Simulation summary

crystal, symmetry, system, functional, remark, ΔE_sub [eV]
rock-salt YN, Fm-3m, "Pd substituting for Y, 1 in 16", r2SCAN+rVV10, -, 6.48
TiVAl2, "P4/mmm, tetragonal", "substitutional Nb on the Ti site, 1 out of 9", hybrid DFT (HSE06), -, 0.07
LaLuO3, Pnma, "Hf substituting for La, 1 in 8", PET-OMat-S (machine-learned potential), -, 1.19
rock-salt TaC, -, "substitutional Cd on the Ta site, 1 out of 27", PET-OMat-S (machine-learned potential), -, 5.16
YPd3AuB, "P6/mmm, hexagonal", "substitutional Lu on the Y site (18-fold site), 1 out of 6", hybrid DFT (HSE06), doubtful: it includes the strain energy of another functional's geometry, 0.14
ZrPtSi2, Cmcm, "Ga substituting for Si (3-fold site), 1 in 36", DFT-PBEsol, doubtful, 0.57
cubic Na3PSe4, "I-43m, cubic", "substitutional S on the Se site, 1 out of 16", DFT (r2SCAN), -, -0.32
MgZn2S3, "P31m, trigonal", "substitutional Br on the S site (next to 4 Zn), 1 out of 18", hybrid DFT (HSE06), doubtful: it includes the strain energy of another functional's geometry, 2.41
zinc-blende Si0.5Ge0.5, -, "substitutional Cu on the Si site, 1 out of 27", r2SCAN+rVV10, doubtful, 1.56
BaSrAl4, F-43m, "Ca substituting for Sr, 1 in 4", r2SCAN+SOC, -, -0.02
TaWGeSi3, "P4mm, tetragonal", "substitutional vanadium on the W site, 1 out of 4", r2SCAN+SOC, -, -0.43
CaRh3GaGe, "P-6m2, hexagonal", "substitutional Cu on the Ga site, 1 out of 6", DFT-PBEsol, -, 1.81
MoReSn2S8, "P1, triclinic", "substitutional In on the Sn site (site 1 of 2), 1 out of 6", hybrid DFT (HSE06), doubtful: it includes the strain energy of another functional's geometry, 0.07
δ-TiN, -, "substitutional Ba on the Ti site, 1 out of 27", hybrid DFT (HSE06), -, 9.13
hcp Co, P63/mmc, "Al substituting for Co, 1 in 36", DFT (LDA), doubtful: it includes the strain energy of another functional's geometry, -0.91
Ti2RuZn, P4/mmm, "Ga substituting for Zn, 1 in 8", OFR2, doubtful: it includes the strain energy of another functional's geometry, -0.51
orthorhombic RuB2, -, "substitutional Be on the Ru site, 1 out of 8", PET-MAD-S 1.6 (machine-learned potential), -, 2.74
lithium niobate-type ZnGeO3, -, "substitutional As on the Ge site, 1 out of 8", hybrid DFT (HSE06), doubtful: it includes the strain energy of another functional's geometry, 3.13
AgCu2GaS4, "I-42m, tetragonal", "substitutional As on the S site, 1 out of 16", r2SCAN+D3(BJ)-ATM, doubtful: it includes the strain energy of another functional's geometry, 1.30
2H-ScCuO2, P63/mmc, "La substituting for Sc, 1 in 8", DFT-PBEsol, doubtful: two programs disagree under PBEsol, 1.48
Mg3YNi8, "R3m, rhombohedral", "substitutional Ca on the Mg site (next to 4 Mg and 12 Ni), 1 out of 12", r2SCAN+rVV10, -, 0.05
Ba2YPd3Sb4, C222, "Li substituting for Pd (4-fold site), 1 in 9", DFT-PBEsol, -, -0.10
Ta3Mn, "P4/mmm, tetragonal", "substitutional Hf on the Ta site (13-fold site), 1 out of 24", DFT-PBEsol, -, 0.25
wurtz-stannite MgCu2SiS4, -, "substitutional Sb on the Si site, 1 out of 4", PET-OMat-S+D3(BJ) (machine-learned potential), -, 2.57